{"compound": "Na as an interstitial at the interface of GaAs on Ge(001)", "system": "1.55×10¹⁴ per cm²", "method": "HSE06", "segregation energy from bulk Ge [eV]": -0.06, "ΔE_seg (GaAs bulk → interface) [eV]": -0.18, "energy to move the dopant from the germanium interior to the GaAs interior [eV]": 0.12}
{"compound": "I4/mmm Tb₂O₂Te (102) covered by I4₁/amd YSi₂ (101)", "method": "r²SCAN+rVV10", "remark": "this method failed a lab check: work of separation", "work of separation per unit area [J m⁻²]": 1.20}
{"compound": "TiN (001)/α-MoB-type WB (112) interface", "method": "r²SCAN+rVV10", "interface separation energy [J m⁻²]": 2.08, "work of adhesion (lesser of the work of separation and twice the metal surface energy) [J m⁻²]": 2.08, "contact angle θ [deg]": 80, "vertical distance across the interface [Å]": 2.14}
{"compound": "Pmmn Ag3Sn(001) on P-31m BaSb2O6(11-20)", "method": "r²SCAN+rVV10 with HSE06 band edges", "remark": "this method failed a lab check: a barrier's change between two metals on one substrate", "n-type Schottky barrier [eV]": 1.77, "p-type Schottky barrier [eV]": 3.09}
{"compound": "F-43m GaAs (110)/I-42d CuGaSe₂ (110) heterojunction", "method": "r²SCAN+rVV10 with dielectric-dependent hybrid r²SCAN band edges", "E_v(GaAs) - E_v(CuGaSe₂) [eV]": 0.19}
{"compound": "I4₁/amd HfSiO₄ (100) covered by Pmmn CuTe (001)", "method": "r²SCAN+rVV10", "remark": "this method failed a lab check: work of separation", "work of separation per unit area [J m⁻²]": 0.33}
{"compound": "Pd (111)/rock salt-type NaCl (001) interface", "method": "r²SCAN+rVV10 with HSE06 band edges", "n-type Schottky barrier [eV]": 3.23}
{"compound": "Ir (111)/rock salt-type CaO (110) interface", "method": "r²SCAN+rVV10 with HSE06 band edges", "n-type Schottky barrier [eV]": 2.61}
{"compound": "NbAu₂/AlN (000-1)", "method": "r2SCAN", "areal energy density of the interface [J m⁻²]": 1.91}
{"compound": "Au (111)/β-YF3-type YF₃ (010) interface", "method": "r²SCAN+rVV10 with HSE06 band edges", "n-type Schottky barrier [eV]": 4.51}
{"compound": "R-3m RbNdS₂ (0001)/P-62m CaP (10-10) heterojunction", "method": "r²SCAN+rVV10 with HSE06 band edges", "remark": "4f levels left out", "E_v(RbNdS₂) - E_v(CaP) [eV]": 0.01, "E_c(RbNdS₂) - E_c(CaP) [eV]": 2.06}
{"compound": "Mg (0001)/orthorhombic perovskite-type LaScO₃ (001) interface", "method": "r²SCAN+rVV10", "vertical distance across the interface [Å]": 1.70}
{"compound": "P4/nmm ZrSiS(001) on P3221 SiO2(01-11)", "method": "r²SCAN+rVV10 with HSE06 band edges", "remark": "this method failed a lab check: a barrier's change between two metals on one substrate", "n-type Schottky barrier [eV]": 3.26, "p-type Schottky barrier [eV]": 4.61}
{"compound": "I-42d AgAlSe₂ (110) covered by I-42d AgInS₂ (110), fit 3", "method": "r²SCAN+rVV10", "work of separation per unit interface area [J m⁻²]": 0.60, "shortest interatomic distance across the interface [Å]": 2.30, "interface dipole potential step [eV]": -0.18}
{"compound": "P-3m1 Pr₂O₂S (0001)/P6₃/mmc WS₂ (0001) heterojunction", "method": "r²SCAN+rVV10 with HSE06 band edges", "remark": "4f levels left out", "E_v(Pr₂O₂S) - E_v(WS₂) [eV]": -0.15, "E_c(Pr₂O₂S) - E_c(WS₂) [eV]": 2.22}
{"compound": "P-4m2 CdZnTe₂ (100) [zincblende (110)] covered by Fm-3m HfB₁₂ (110)", "method": "r²SCAN+rVV10", "shortest interatomic distance across the interface [Å]": 2.19, "interface dipole barrier [eV]": 0.50}
{"compound": "Hf2Ni on InGaP2(001)", "method": "r²SCAN with HSE06 band edges", "remark": "this method failed its lab check", "n-type Schottky barrier [eV]": 0.59, "p-type Schottky barrier [eV]": 1.15}
{"compound": "P-3m1 CaMg₂As₂ (10-11) covered by I4/mcm TiSb₂ (101)", "method": "r²SCAN+rVV10", "shortest interatomic distance across the interface [Å]": 2.67, "interface dipole barrier [eV]": 1.11}
{"compound": "Sn on the shared Ge/Si sublattice at the interface of C49-TiSi₂(010) with Si₀.₅Ge₀.₅(001)", "system": "areal density 1.62 × 10¹⁴ cm⁻²", "method": "r2SCAN", "remark": "an idealized interface; this method failed its lab check", "ΔE_seg (Si₀.₅Ge₀.₅ bulk → interface) [eV]": -0.34, "impurity segregation energy at the interface with respect to the C49-TiSi₂ bulk [eV]": -1.40, "difference in impurity formation energy, bulk C49-TiSi₂ minus bulk Si₀.₅Ge₀.₅ [eV]": 1.07, "Δφ_Bn, doped minus clean interface [eV]": 0.07}
{"compound": "substitutional Bi on the As or P site at the In₀.₅Ga₀.₅As/InP(001) heterointerface", "system": "areal density 1.43 × 10¹⁴ cm⁻²", "method": "r2SCAN", "energy difference ΔE (P site in the bulk-like region of InP minus main interfacial site) [eV]": 0.07, "ΔE (replacing P in InP atomic layer 6, with respect to the main interface site) [eV]": 0.07, "relative energy for P-site substitution in the fourth InP atomic layer (main interface site = 0) [eV]": 0.07, "energy for P-site substitution in the second InP atomic layer with respect to the main interfacial site [eV]": 0.03, "relative energy when substituting for As in the first In₀.₅Ga₀.₅As atomic layer (main interface site = 0) [eV]": 0.00, "energy difference ΔE (As site in the bulk-like region of In₀.₅Ga₀.₅As minus main interfacial site) [eV]": -0.04}
{"compound": "Fm-3m K₂Te (111) covered by Pm-3m MgPd (111)", "method": "r²SCAN+rVV10", "shortest interatomic distance across the interface [Å]": 2.67, "interface dipole barrier [eV]": 2.91}
{"compound": "I4/mmm Ba2ZrS4(001) on I-42m Zr3GeO8(001)", "method": "r²SCAN+rVV10 with HSE06 band edges", "E_v(Ba₂ZrS₄) - E_v(Zr₃GeO₈) [eV]": 2.22, "E_c(Ba₂ZrS₄) - E_c(Zr₃GeO₈) [eV]": -2.14}
{"compound": "P-3m1 NiTe2(0001) on P63/mmc MoSe2(0001)", "method": "r²SCAN+rVV10 with HSE06 band edges", "remark": "this method failed a lab check: a barrier's change between two metals on one substrate", "n-type Schottky barrier [eV]": 0.67, "p-type Schottky barrier [eV]": 0.73}
{"compound": "interstitial H at the NiSi(212)/Si(001) interface", "system": "areal density 1.69 × 10¹⁴ cm⁻²", "method": "HSE06", "remark": "a nearly equal site gives another shift; an idealized interface; the same calculation in r2SCAN failed its lab check", "barrier height for electrons (Φ_B,n) [eV]": 0.80, "Φ_Bp [eV]": 0.35}